a-Ta2O5 (4.7 OH/nm²), surface O atom (bonded to 2 Ta; accepting an H bond from N; 1.9 Å below the adsorbate-free surface's top heavy atom) beside reacted Hf(NMe2)4 (turned into C8H26HfN4 (with H2 from the slab, on O)), coverage 0.79 per nm² / PBEsol ΔSCF on r2SCAN+rVV10 geometries (remark: its lab check passed, but had no case like this; one small patch, and a learned potential made the glass; the surface is metastable, as it has a lower form; other products may be lower) / core-level O 1s binding energy (from the vacuum level of the adsorbate-free surface, calibrated to one measured line): 535.10 eV / core-level O 1s binding-energy shift (relative to the substrate's own line): -0.24 eV
Mn diffusion along the Σ3 (111)[1-10] symmetric tilt grain boundary in bcc Mo / RPBE (remark: the same calculation in r2SCAN missed its lab check) / migration barrier of the pair of substitutional Mn and a vacancy on Mo sites (along [1-10]): 1.53 eV / migration barrier of the pair of substitutional Mn and a vacancy on Mo sites (along [11-2]): 1.53 eV / migration barrier of the Mn interstitial or interstitialcy (along [1-10]): 2.02 eV / migration barrier of the Mn interstitial or interstitialcy (along [11-2]): 2.02 eV
a-InGaZnO4 (6.9 OH/nm²), C atom (in C3H10NOSn; bonded to 3 H and N; one of 2 alike) of the adsorbed product of the step O-SnMe(NMe2)2* + H2O → O-SnMe(NMe2)(OH)* + HNMe2 (earlier: SnMe(NMe2)3 binds at O-H and loses NMe2 as HNMe2), coverage 0.86 per nm² / PBEsol ΔSCF on r2SCAN+rVV10 geometries (remark: its lab check passed, but had no case like this; one small patch, and a learned potential made the glass; the surface is metastable, as it has a lower form; the product may have lower forms) / core-level C 1s binding energy (from the vacuum level of the adsorbate-free surface, calibrated to one measured line): 290.57 eV
orthorhombic (Pca2_1) Hf0.5Zr0.5O2(001) ferroelectric capacitor with Ti-terminated TiN(111) electrodes at zero bias, 8 cation planes thick, ordered alloy, rock-salt TiN strained to fit the film, abrupt single-domain model, polarization counted from cubic fluorite, polarized from bottom to top, with one added O atom between cation planes 5 and 6 from the bottom, one per 79 Å², neutral cell, planes counted from the interface that the polarization points away from / r2SCAN+rVV10 (remark: not checked against measurements; the added atom left the layer that it was put in; the film became distorted at an interface) / density of states at the Fermi level in cation plane 1: 0.23 per eV per cation / density of states at the Fermi level in cation plane 2: 0.013 per eV per cation / density of states at the Fermi level in cation plane 3: 0.0018 per eV per cation / density of states at the Fermi level in cation plane 4: 0.00027 per eV per cation / density of states at the Fermi level in cation plane 5: 0.0011 per eV per cation / density of states at the Fermi level in cation plane 6: 0.013 per eV per cation
MoO2Br(ads) on Mo3Si(110) with Si termination and a precoverage of 17.7 Si/nm², 1.35 nm² cell / optB88-vdW//rev-vdW-DF2 (remark: the same calculation in rev-vdW-DF2 missed its lab check on clean surfaces; the surface itself rearranges; the search may have missed a lower arrangement of the layer) / adsorption energy (negative if bound): -3.84 eV
gallium(III) arsenide (GaAs), pair made of arsenic-site oxygen and an arsenic-on-gallium antisite, charge 0, spin 1/2, about C3v symmetry, nucleus: Ga with 4 As at 2.45 to 2.49 Å, 6.82 Å from the atom with the most spin, mean of 6 alike / DD-PBE0 on HSE06 geometries (remark: this charge is never the stable one; the cell is far too small for this state; the isotropic part lacks core polarization) / isotropic ⁶⁹Ga hyperfine coupling a: 115 MHz / axial ⁶⁹Ga hyperfine coupling b (A∥ = a + 2b): 1.79 MHz
zircon-type ZrSiO4, oxygen divacancy, charge -3, spin 1/2, about C1 symmetry, nucleus: O with 1 Si at 1.61 Å and 2 Zr at 2.18 to 2.42 Å, 3.73 Å from the atom with the most spin / HSE06 / isotropic ¹⁷O hyperfine coupling a: -6.32 MHz / axial ¹⁷O hyperfine coupling b (A∥ = a + 2b): -1.09 MHz / net spin on the atom (in its Voronoi cell): 0.020 electrons / net s spin on the atom (in its PAW sphere): 0.001 electrons / net p spin on the atom (in its PAW sphere): 0.003 electrons
clean MgO(100) slab, C atom (in C5HF6O2; bonded to O and 2 C; one of 2 alike) of reacted hexafluoroacetylacetone (enol) (split into C5HF6O2 (on Mg) and H (on O)), coverage 0.71 per nm² / PBEsol ΔSCF on r2SCAN+rVV10 geometries (remark: not checked against measurements; other products may be lower; less sure, as electrons probably drifted into a level that the hole pulls down) / core-level C 1s binding-energy shift (relative to C bonded to O and 2 C in gaseous Hhfac, a mean over 2 such atoms): -2.24 eV
PtSSe/SnS2 heterobilayer (PtSSe on top, ordered Se-Pt-S from the bottom) at the midpoint between the AbC AcB and AbC BaC stackings, sites lettered from the bottom, anions in capitals, strained to a common lattice / optB86b-vdW (remark: not checked against measurements) / electrostatic potential step (vacuum above minus below): -730.6 mV
Ru (space group P63/mmc), ordered alloy with Co on 1 of 16 Ru sites, neutral Ru15Co cell of symmetry P-6m2, in tension along [0001], other stresses relaxed / r²SCAN / magnetic moment (per 16-atom cell, at 0% tensile strain): 0.70 μB / magnetic moment (per 16-atom cell, at 1% tensile strain): 0.71 μB / magnetic moment (per 16-atom cell, at 2.5% tensile strain): 0.73 μB / magnetic moment (per 16-atom cell, at 5% tensile strain): 0.81 μB / magnetic moment (per 16-atom cell, at 7.5% tensile strain): 0.94 μB / magnetic moment (per 16-atom cell, at 8.8% tensile strain): 0.79 μB
H_i close to the Si(001)–Si2N2O boundary, 1.3 Å into the Si from interface 2, bonded to 2 Si at charge +1, bonded to 1 Si at charge -1 / HISS (remark: one site in one model; the same calculation in HSE06 missed its lab check) / effective correlation energy U (charge 0): -0.04 eV
clean NiAl(110) slab, Ta atom (in a molecule with no bond to the surface; bonded to 5 N) of intact adsorbed Ta(NMe2)5, coverage 1.08 per nm² / RPBE ΔSCF on r2SCAN+rVV10 geometries (remark: its lab check passed, but had no case like this; its calibration, in a metal, may not carry over; a charge-transfer final state, so the main line may lie higher; less sure for a transition metal in a compound) / core-level Ta 4f7/2 binding energy (from the Fermi level, calibrated to one measured line): 24.01 eV
near-interface Si dangling bond backed by three Si, Al2O3 on Si(001), 0.5 Å into the Si from interface 2, the lower (001) face of Si against Al2O3, total charge 0, reaction: Si-H + H2O → Si-OH + H2 / r2SCAN+rVV10 (remark: one path at one site in one model; the reactants have a lower arrangement; not checked against measurements) / energy of the initial state relative to the neutral passivated site alone and H2O in the gas: -0.58 eV
the gas-phase dissociative ionization e⁻ + Y(iPr)Cl2 → YCl2 + iPr⁺ + 2 e⁻ / r2SCAN-D4//ωB97X-D3(BJ) (remark: not checked against measurements) / thermochemical threshold energy at 0 K: 9.87 eV
amorphous In-Ga-Zn oxide (In:Ga:Zn = 1:2:1), O atom (bonded to 2 In, 1 Ga and 1 Zn; 2.69 Å from the defect) at an O vacancy holding one H (charge -1; as H on metal; the missing O was bonded to 1 In, 1 Ga and 1 Zn; nearest metals In at 1.6 Å, Zn at 1.9 Å, Ga at 2.1 Å, Ga at 3.1 Å and Ga at 3.3 Å) / r²SCAN (remark: not checked against measurements; a learned potential made the glass; it may ionize in a larger cell; metals trap two of the electrons, and in HSE06 such forms are almost never as stable as charge +1; includes a lasting rearrangement of the glass; without the cell's charged background, about 0.2 eV higher per unit of positive charge; with the core hole its sign may differ) / initial-state O 1s binding-energy shift (relative to its element's mean in the defect-free film): -0.25 eV / initial-state O 1s binding-energy shift (relative to the same atom without the defect): -0.13 eV
TiC(110)/wz-AlN(0001)/TiC(110) stack in short circuit, 8 cation planes thick, rock-salt TiC strained to fit the film, single domain, planes counted from the interface that the polarization points away from / r2SCAN+rVV10 (remark: not checked against measurements; an electrode reconstructed; an interface reacted) / mean cation Bader charge in cation plane 7: 2.39 e / mean cation Bader charge in cation plane 8: 2.25 e
N2 adsorbed on amorphous HfO2 with 6.7 F per nm², coverage 0.84 per nm², intact / r2SCAN+rVV10 (remark: not checked against measurements; one small patch, and a learned potential made the glass; the surface is metastable, as it has a lower form) / adsorption energy (negative if bound): -0.42 eV
alpha-cristobalite SiO2 (101) surface carrying 4.9 × 10¹⁴ single silanols/cm², band of the bend of CH bonded to two C (the 4th highest in wavenumber of 8 such; 2 modes per cell) at the reacting site after the step O-H* + SiPh(OMe)3 → O-SiPh(OMe)2* + MeOH, 1.6 nm² cell / PBEsol (remark: such values missed their lab check in r2SCAN+rVV10; another conformer than in r2SCAN+rVV10; the product may have lower forms) / harmonic wavenumber (intensity-weighted mean): 977 cm-1
gaseous InBr3(C2H4), name: tribromo(ethylene)indium / G0W0@ωB97X-D3(BJ)//ωB97X-D3(BJ) (remark: not checked against measurements) / binding energy of occupied level 2 (counted from the highest, with levels of like energy grouped): 10.7 eV / binding energy of occupied level 3 (counted from the highest, with levels of like energy grouped): 11.9 eV / binding energy of occupied level 4 (counted from the highest, with levels of like energy grouped): 12.3 eV / binding energy of occupied level 5 (counted from the highest, with levels of like energy grouped): 14.5 eV / binding energy of occupied level 6 (counted from the highest, with levels of like energy grouped): 14.7 eV / binding energy of occupied level 7 (counted from the highest, with levels of like energy grouped): 16.3 eV
nitrogen dangling bond with three Ga neighbours plus an added F atom, near the interface of an Al2O3 on GaN(0001) stack, 1.3 Å into the GaN from interface 2, the N face, (000-1), of GaN against Al2O3 / HSE06 (remark: one site in one model; the site was built around H, so may be tight; a lower structure may be missing; the passivant doesn't stay bonded at the defect; the defect moves or rebonds away from this site; not checked against measurements) / binding energy (positive if bound) relative to interstitial F 5.1 Å into the GaN (Fermi level at mid-gap of GaN): 2.24 eV
In-Ga-O in the amorphous phase (In:Ga at. ratio 1:2), O atom (bonded to 1 In and 2 Ga at 1.85 to 2.10 Å) (the higher in coupling of 2 such), defect-free, quenched sample 8 / HSE06 on r2SCAN geometries (remark: such values missed their lab check; a learned potential made the glass) / quadrupole coupling C_Q of ¹⁷O: 5.48 MHz
bare In0.5Ga0.5As(110), etch step *Ga + *AsH2 + HCl(g) → *Ga-Cl + AsH3(g) (HCl turning AsH2 into AsH3, with its Cl going to Ga; once the site has reacted with 2 HCl), 1.46 nm² cell / transition-state theory on rev-vdW-DF2//r2SCAN+rVV10 (remark: not checked against measurements; a barrierless path may exist; a lower path may exist; the alloy is an ordered stand-in) / log10 of the rate of crossing the barrier in s⁻¹ (from the gas at 1 Torr, per free site, 25 °C): 2.6 / log10 of the rate of crossing the barrier in s⁻¹ (from the gas at 1 Torr, per free site, 250 °C): 2.8 / log10 of the rate of crossing the barrier in s⁻¹ (from the gas at 1 Torr, per free site, 600 °C): 3.1 / log10 of the rate constant of crossing the barrier in s⁻¹ (from the adsorbed state, 25 °C): 3.8 / log10 of the rate constant of crossing the barrier in s⁻¹ (from the adsorbed state, 250 °C): 7.9 / log10 of the rate constant of crossing the barrier in s⁻¹ (from the adsorbed state, 600 °C): 10.0
non-crystalline In–Ga–Zn oxide with [In]:[Ga]:[Zn] = 2:3:1, Ga atom (bonded to 5 O at 1.83 to 2.11 Å), defect-free, quenched sample 7 / HSE06 on r2SCAN geometries (remark: such values missed their lab check; a learned potential made the glass) / quadrupole coupling C_Q of ⁷¹Ga: 13.9 MHz
the reaction Mo(NH)F* + H* → Mo(NH)* + HF* on Mo/N-terminated β-Mo2N(001) / harmonic transition-state theory on r2SCAN+rVV10//rev-vdW-DF2 (remark: the same calculation in rev-vdW-DF2 missed its lab check on barriers; the program warned about an electronic state) / log10 of the backward rate constant in s⁻¹ (300 °C, per site at unit coverages): 11.2
reaction Rh(hfac)(CO)2(g) + 5/2 H2(g) → Rh(s) + 2 CF3CHO(g) + 2 CO(g) + CH4(g), hfac: hexafluoroacetylacetonate / rev-vdW-DF2 (remark: this method missed its lab check, putting depositions too far uphill) / electronic reaction energy: 1.01 eV / reaction free energy with each gas at 1 bar (200 °C): -0.38 eV / reaction free energy with each gas at 1 bar (300 °C): -0.70 eV / reaction free energy with each gas at 1 bar (400 °C): -1.02 eV
In-Ga-O in the amorphous phase (In:Ga at. ratio 1:5), Ga atom (bonded to 5 O; 3.74 Å from the defect) at an O vacancy (charge +2; the missing O was bonded to 1 In and 2 Ga; nearest metals Ga at 1.7 Å, Ga at 2.3 Å, In at 2.5 Å, Ga at 3.0 Å and Ga at 3.2 Å) / r²SCAN (remark: not checked against measurements; a learned potential made the glass; without the cell's charged background, about 0.2 eV higher per unit of positive charge; with the core hole its sign may differ) / initial-state Ga 1s binding-energy shift (relative to its element's mean in the defect-free film): 0.15 eV / initial-state Ga 1s binding-energy shift (relative to the same atom without the defect): -0.33 eV
amorphous In-Ga-Zn oxide (In:Ga:Zn = 3:1:1), O atom (bonded to 2 In, 1 Ga and 1 Zn at 1.92 to 2.31 Å), defect-free, quenched sample 7 / HSE06 on r2SCAN geometries (remark: such values missed their lab check; a learned potential made the glass) / quadrupole coupling C_Q of ¹⁷O: 2.08 MHz
γ-InSe (R3m) with Cl on 2% of the Se sites (3.4×10²⁰ cm⁻³), bulk layered crystal, periodic array of neutral dopants, site beside 3 In (in its layer's upper half, along z), at the undoped r2SCAN+rVV10 lattice, no spin-orbit coupling / TASK on r2SCAN+rVV10 geometries (remark: the same calculation in HSE06 missed its lab check; the sampled k-points may miss some valleys) / rise of the absorption edge (undoped host with as many electrons in jellium): 0.739 eV / optical effective mass (undoped host with as many electrons in jellium): 0.361 m_e / unscreened plasma energy (undoped host with as many electrons in jellium): 1.14 eV
decomposition of surface-bound CCHCO to surface-bound CCHC and oxygen adatom on Ir(100) / r2SCAN+rVV10//rev-vdW-DF2 (remark: not checked against measurements) / reaction energy (each species adsorbed separately): 0.62 eV
hydroxylated anatase-phase TiO2 (001), terminal OH site density 4.7 per nm², reaction O-H* + O-Ti(OMe)3* → (O)2Ti(OMe)2* + MeOH (later ligand exchange; following O-H* + Ti(OMe)4 → O-Ti(OMe)3* + MeOH; the grafted Ti is bonded to one O and one OH of the surface), 1.28 nm² cell / ωB97M-V//r2SCAN+rVV10 (remark: not checked against measurements; may be largely strain; other bonds change too) / reaction energy (to the separated products): 1.14 eV / desorption energy of the gaseous product: 0.40 eV
α-quartz germanium oxide, pair made of germanium-site yttrium and germanium-site aluminum, in its lowest form at each charge / HSEsol (remark: not checked against measurements) / relaxation volume (charge -1, Fermi level at the valence band top): 23.7 Å³ / relaxation volume (charge -1, Fermi level at the conduction band bottom): 16.5 Å³
clean (11-20) face of InN, reaction Ga(CH3)3(g) → Ga(CH3)2* + CH3* (dissociative adsorption; Ga(CH3)2 goes to the N atom and CH3 to the In atom) at two bonded surface atoms (bare In and bare N), 1.40 nm² cell / transition-state theory on ωB97M-V//r2SCAN+rVV10 (remark: r2SCAN+rVV10 missed its lab check on barriers; a barrierless path may exist) / log10 of the rate constant of crossing the barrier in s⁻¹ (from the adsorbed state, 400 °C): 12.2